With DFT-r2SCAN, we obtain for neutral V(In) in In6MoO12 (R-3) (In-rich limit) an unrelaxed formation energy E_f of 10.43 eV and a net moment change of 1 Bohr magnetons.
Calculations on neutral V(Ge) in BaPt4Ge12 (Im-3) (Ge-rich limit) with DFT-r2SCAN yield an unrelaxed formation energy E_f of 1.73 eV and a net moment change of 0.0 Bohr magnetons.
With r2SCAN+rVV10, we obtain for a neutral S vacancy in WMoS4 (Amm2) (site 4d at 0 0.12 0.33, S-rich) an unrelaxed formation energy E_f of 3.31 eV and a net moment change of 0.0 Bohr magnetons.
With DFT-r2SCAN, we obtain for neutral Vac(B) in AlB2-type VB2 (P6/mmm) (B-rich limit) an unrelaxed formation energy E_f of 0.85 eV and a net moment change of 0.0 Bohr magnetons.
With DFT-r2SCAN, we obtain for neutral V(Ni) in WNiP (P-62m) (Ni-rich limit) an unrelaxed formation energy E_f of 0.93 eV and a net moment change of 0.0 Bohr magnetons.
With DFT-r2SCAN, we obtain for neutral V(Al) in LaCuAl3 (I4mm) (Wyckoff 2a, (x, y, z) = (0, 0, 0.59), Al-rich chemical potentials) an unrelaxed formation energy E_f of 2.03 eV and a net moment change of 0.0 Bohr magnetons.
With DFT-r2SCAN, we obtain for neutral V(Mg) in normal spinel MgAl2O4 (Mg-rich limit) an unrelaxed formation energy E_f of 10.21 eV and a net moment change of 2 Bohr magnetons.
With DFT-r2SCAN, we obtain for a neutral Ag vacancy in CaAg11Zn (C2/m) (site 8j at 0.17 0.18 0.35, Ag-rich) an unrelaxed formation energy E_f of 0.74 eV and a net moment change of 0.0 Bohr magnetons.
With DFT-r2SCAN, we obtain for a neutral Ni vacancy in CaCu5-type LaNi5 (P6/mmm) (site 2c at 1/3 2/3 0, Ni-rich) an unrelaxed formation energy E_f of 0.99 eV and a net moment change of -0.5 Bohr magnetons.
With DFT-r2SCAN, we obtain for a neutral Se vacancy in chalcopyrite CuAlSe2 (I-42d) (Se-rich) an unrelaxed formation energy E_f of 4.57 eV and a net moment change of 0.0 Bohr magnetons.
With DFT-r2SCAN, we obtain for a neutral Zn vacancy in ZnS (P3m1) (site 1a at 0 0 0.5, Zn-rich) an unrelaxed formation energy E_f of 4.80 eV.
With DFT-r2SCAN, we obtain for neutral V(Ba) in Ba2Zn2As2O (P63/mmc) (Wyckoff 2a, (x, y, z) = (0, 0, 0), Ba-rich chemical potentials) an unrelaxed formation energy E_f of 5.31 eV and a net moment change of 0.0 Bohr magnetons.
With DFT-r2SCAN, we obtain for a neutral Al vacancy in C15 ScAl2 (Fd-3m) (Al-rich) an unrelaxed formation energy E_f of 2.24 eV and a net moment change of 0.0 Bohr magnetons.
With DFT-r2SCAN, we obtain for neutral V(Al) in Ga3AlP4 (I-42m) (Al-rich limit) an unrelaxed formation energy E_f of 5.28 eV and a net moment change of 3 Bohr magnetons.
With DFT-r2SCAN, we obtain for neutral V(La) in LaRhSi2 (Cmcm) (La-rich limit) an unrelaxed formation energy E_f of 5.04 eV and a net moment change of 0.0 Bohr magnetons.
With DFT-r2SCAN, we obtain for neutral V(Sn) in L12 LaSn3 (Pm-3m) (Sn-rich limit) an unrelaxed formation energy E_f of 0.60 eV.
With DFT-r2SCAN, we obtain for neutral V(O) in CaCu2O3 (Cmmm) (O-rich chemical potentials, position 4j, (x, y, z) = (0, 0.17, 0.5)) an unrelaxed formation energy E_f of 3.12 eV and a net moment change of 0.0 Bohr magnetons.
Calculations on neutral Vac(S) in Rb2LiVS4 (Fddd) (S-rich limit) with r2SCAN+rVV10 yield an unrelaxed formation energy E_f of 3.64 eV.
Calculations on neutral V(P) in KTaP2O6(P2O7) (P212121) (Wyckoff 4a, (x, y, z) = (0.08, 0.39, 0.57), P-rich chemical potentials) with DFT-r2SCAN yield an unrelaxed formation energy E_f of 15.50 eV and a net moment change of 1 Bohr magnetons.
Calculations on neutral Vac(V) in V2RhC (P63/mmc) (V-rich limit) with DFT-r2SCAN yield an unrelaxed formation energy E_f of 4.01 eV and a net moment change of 0.0 Bohr magnetons.
With DFT-r2SCAN, we obtain for neutral V(Tb) in Tb2Au2In (P4/mbm) (Tb-rich limit) an unrelaxed formation energy E_f of 3.31 eV.
With DFT-r2SCAN, we obtain for neutral V(Cu) in CaCuO2 (Cmmm) (Cu-rich limit) (remark: Another defect let the crystal relax to a form that is 9 meV per atom lower, so the crystal is unstable at 0 K, and these numbers are for the undistorted form) an unrelaxed formation energy E_f of 2.92 eV and a net moment change of 1 Bohr magnetons.
With r2SCAN+rVV10, we obtain for neutral V(S) in MoSeS (P-6m2) (S-rich limit) an unrelaxed formation energy E_f of 3.49 eV and a net moment change of 0.0 Bohr magnetons.
Calculations on neutral V(O) in Ba2In2O5 (Ima2) (O-rich chemical potential, lattice site 8c, frac. coords. [0.14, 0.05, 0.47]) with DFT-r2SCAN yield an unrelaxed formation energy E_f of 3.80 eV and a net moment change of 0.0 Bohr magnetons.